Formula & Space group & Case & Method & Remark & Result \\
\hline
Sb2S & No. 129 & - & LDA & - & near-Fermi-level density of states (DOS, window half-width ≈ 0.2 eV) 0.491 states/eV per atom \\
NbTi2Si2 & No. 127 & +3% uniaxial strain along [110] & HSE12s+SOC & - & near-Fermi-level density of states (DOS, window half-width ≈ 0.2 eV) 0.357 states/eV per atom; energy relative to the unstrained structure 12.12 meV atom⁻¹; uniaxial stress (+ tensile, − compressive) 8.447 GPa \\
GaCdSc2 & No. 225 & - & PBEsol & - & near-Fermi-level density of states (DOS, window half-width ≈ 0.2 eV) 0.802 states/eV per atom; average electron speed at the Fermi level 2.668 10⁵ m/s \\
ZnTi4C2S & No. 187 & - & HSE06 & - & near-Fermi-level density of states (DOS, window half-width ≈ 0.2 eV) 0.276 states/eV per atom \\
Al2PtMo & No. 123 & -3% biaxial strain in the (001) plane, other dimensions held & rev-vdW-DF2 & - & near-Fermi-level density of states (DOS, window half-width ≈ 0.2 eV) 0.667 states/eV per atom; average electron speed at the Fermi level 3.551 10⁵ m/s; energy relative to the unstrained structure 36.14 meV atom⁻¹; ⟨σ_∥⟩ (tension positive) -13.97 GPa \\
Fe3PtPd2 & Cmmm & - & PBEsol & - & near-Fermi-level density of states (DOS, window half-width ≈ 0.2 eV) 0.645 states/eV per atom; spin polarization P close to the Fermi level -46.79 %; shear modulus (VRH average) 95.04 GPa; modulus of elasticity (Hill average) 247.2 GPa; largest local magnetic moment (spin contribution) 2.943 Bohr magnetons; ν_VRH 0.300 \\
CuPtY2 & No. 225 & - & mBEEF & - & near-Fermi-level density of states (DOS, window half-width ≈ 0.2 eV) 0.597 states/eV per atom; average electron speed at the Fermi level 5.725 10⁵ m/s \\
LaAu2Sn2 & I4/mmm & - & r²SCAN & - & near-Fermi-level density of states (DOS, window half-width ≈ 0.2 eV) 0.322 states/eV per atom \\
AlCo2Ge2 & No. 164 & +2% biaxial strain in the (0001) plane, other dimensions held & SCAN & - & near-Fermi-level density of states (DOS, window half-width ≈ 0.2 eV) 0.366 states/eV per atom \\
BaAuSn & P-6m2 & - & OFR2 & - & near-Fermi-level density of states (DOS, window half-width ≈ 0.2 eV) 0.619 states/eV per atom; average electron speed at the Fermi level 4.504 10⁵ m/s \\
AlWTi & No. 194 & - & PBEsol & - & near-Fermi-level density of states (DOS, window half-width ≈ 0.2 eV) 0.547 states/eV per atom; shear modulus (VRH average) 74.30 GPa; modulus of elasticity (Hill average) 196.6 GPa; C11 303.4 GPa; C12 166.7 GPa; C13 69.41 GPa \\
Cu3V & No. 221 & - & WC & - & near-Fermi-level density of states (DOS, window half-width ≈ 0.2 eV) 0.679 states/eV per atom; average electron speed at the Fermi level 3.506 10⁵ m/s; spin polarization P close to the Fermi level -11.01 %; largest local magnetic moment (spin contribution) 2.063 Bohr magnetons \\
MoNbTa & No. 74 & - & optB86b-vdW & - & near-Fermi-level density of states (DOS, window half-width ≈ 0.2 eV) 0.480 states/eV per atom \\
Ni4CdSc & No. 216 & - & PBEsol & - & near-Fermi-level density of states (DOS, window half-width ≈ 0.2 eV) 0.703 states/eV per atom \\
AlAgCo2 & No. 156 & - & r²SCAN & - & near-Fermi-level density of states (DOS, window half-width ≈ 0.2 eV) 0.436 states/eV per atom; average electron speed at the Fermi level 4.274 10⁵ m/s; spin polarization P close to the Fermi level -35.41 %; largest local magnetic moment (spin contribution) 2.080 Bohr magnetons \\
MgSrAu2Zn2 & P-3m1 & - & LDA & - & near-Fermi-level density of states (DOS, window half-width ≈ 0.2 eV) 0.396 states/eV per atom \\
W4TaHf & No. 65 & on the lattice of TiTaW4 & PBEsol & - & near-Fermi-level density of states (DOS, window half-width ≈ 0.2 eV) 0.548 states/eV per atom; orientationally averaged unscreened plasma frequency 6.615 eV; bulk resistivity × MFP, directional mean 8.811 10⁻¹⁶ Ω m² \\
GaRh2BaAs & No. 107 & +0.5% biaxial strain in the (100) plane & optB88-vdW & - & near-Fermi-level density of states (DOS, window half-width ≈ 0.2 eV) 0.319 states/eV per atom; energy relative to the unstrained structure 0.355 meV atom⁻¹; ⟨σ_∥⟩ (tension positive) 0.522 GPa \\
Cd2SrGe2 & No. 139 & - & MS-B86bl & - & near-Fermi-level density of states (DOS, window half-width ≈ 0.2 eV) 0.398 states/eV per atom \\
In3Ti & No. 139 & - & AM05 & - & near-Fermi-level density of states (DOS, window half-width ≈ 0.2 eV) 0.525 states/eV per atom; average electron speed at the Fermi level 4.370 10⁵ m/s \\
Au8ZrHf & No. 83 & - & PBEsol & doubtful & near-Fermi-level density of states (DOS, window half-width ≈ 0.2 eV) 0.343 states/eV per atom \\
NbWSSe3 & P3m1 & - & optB88-vdW & - & near-Fermi-level density of states (DOS, window half-width ≈ 0.2 eV) 0.480 states/eV per atom \\
MoSrAsO6 & No. 149 & - & MGGAC & - & near-Fermi-level density of states (DOS, window half-width ≈ 0.2 eV) 0.299 states/eV per atom \\
IrYP & No. 189 & - & optB88-vdW & - & near-Fermi-level density of states (DOS, window half-width ≈ 0.2 eV) 0.470 states/eV per atom \\
Al3NiCoRu & No. 99 & +2% biaxial strain in the (110) plane & LDA & - & near-Fermi-level density of states (DOS, window half-width ≈ 0.2 eV) 0.414 states/eV per atom \\
ZnRh2Ba2 & No. 71 & - & HSE03 & - & near-Fermi-level density of states (DOS, window half-width ≈ 0.2 eV) 0.344 states/eV per atom \\
ZnTa5 & No. 189 & - & r²SCAN & - & near-Fermi-level density of states (DOS, window half-width ≈ 0.2 eV) 1.286 states/eV per atom \\
Ta3NbRh4In2 & Amm2 & +1.6% biaxial strain in the (010) plane, other dimensions held & HSE06 & - & near-Fermi-level density of states (DOS, window half-width ≈ 0.2 eV) 0.413 states/eV per atom; energy relative to the unstrained structure 10.54 meV atom⁻¹; ⟨σ_∥⟩ (tension positive) 5.996 GPa \\
PtCu & No. 166 & - & LDA & - & near-Fermi-level density of states (DOS, window half-width ≈ 0.2 eV) 0.541 states/eV per atom; average electron speed at the Fermi level 6.167 10⁵ m/s \\
Au2VNb & No. 123 & - & optB88-vdW & - & near-Fermi-level density of states (DOS, window half-width ≈ 0.2 eV) 1.207 states/eV per atom; average electron speed at the Fermi level 3.372 10⁵ m/s \\
RuMoHf2 & No. 123 & - & HSE06 & - & near-Fermi-level density of states (DOS, window half-width ≈ 0.2 eV) 0.684 states/eV per atom; average electron speed at the Fermi level 5.761 10⁵ m/s \\
1T-titanium(IV) telluride & No. 164 & - & HISS & - & near-Fermi-level density of states (DOS, window half-width ≈ 0.2 eV) 0.258 states/eV per atom; average electron speed at the Fermi level 4.493 10⁵ m/s \\